Calculated properties

Task: estimate the PET-OMAD-S (machine-learned potential) result for Hg6Se5Te (space group R3).
Answer: E_form -0.2 eV per atom